Calculated properties

MoGeSi (P4/nmm) / DFT-PBEsol / stiffness matrix element C33 419.5 GPa / stiffness matrix element C44 180.3 GPa / unscreened plasma energy averaged over polarisation directions 2.312 eV / in-plane Drude plasma frequency 2.143 eV / c-axis Drude plasma frequency 2.618 eV / directionally averaged resistivity–mean free path product 52.89 10⁻¹⁶ Ω m²
cubic Li₂S, at a pressure of 5 GPa / DFT-PBE / calculated Eg^dir 4.767 eV
TaRhAl₂ (P4/mmm, #123) / DFT-PBEsol / volume per atom 15.0 Å^3/atom
NaInSe₂ (R-3m, #166), -3.6% (0001) biaxial strain, out-of-plane dimension fixed / DFT (LDA) / calculated Eg^dir 1.144 eV
Nb₆SnPb (Pm-3, #200) / DFT-PBEsol (remark: doubtful: the cell and its end members may not have kept one structure) / mixing energy relative to Nb₃Sn and Nb₃Pb in the Pm-3n structure -0.706 meV per atom
Ti₂InC (P6₃/mmc, #194) / DFT-r2SCAN / volume per atom 15.0 Å^3/atom
Li₂AgAl (F-43m, #216) / DFT-PBEsol / near-Fermi-level density of states (DOS, window half-width ≈ 0.2 eV) 0.319 states/eV per atom / mean magnitude of the group velocity on the Fermi surface 10.04 10⁵ m/s / GH 31.17 GPa / polycrystalline Young's modulus (Hill) 79.06 GPa / stiffness matrix element C11 75.41 GPa / stiffness matrix element C12 47.65 GPa
MgHgS₂ (P-4m2, #115) / DFT-PBEsol / stiffness matrix element C13 51.92 GPa / stiffness matrix element C33 65.22 GPa / stiffness matrix element C44 24.56 GPa / Poisson's ratio (Voigt–Reuss–Hill average) 0.370 / polycrystalline longitudinal sound velocity 4.016 km/s / shear sound speed (polycrystalline) 1.824 km/s
hexagonal La2O3 (P-3m1) / HSE06@PBE / calculated Eg^dir 5.780 eV; vs observed: La2O3 (C-form, Ia-3): optical gap 5.6 eV (film, onset of strong absorption, UV absorption edge)
RhAl₃ (Pm-3m, #221) / DFT-PBEsol / near-Fermi-level density of states (DOS, window half-width ≈ 0.2 eV) 0.309 states/eV per atom / mean magnitude of the group velocity on the Fermi surface 6.261 10⁵ m/s / GH 52.19 GPa / polycrystalline Young's modulus (Hill) 140.1 GPa / stiffness matrix element C11 216.4 GPa / stiffness matrix element C12 112.8 GPa
BaAlGeH (P3m1, #156) / DFT-PBEsol / bulk modulus K 51 GPa
Al₂GaN₃ (Immm, #71) / DFT-PBEsol / electron effective mass m* 0.38 m₀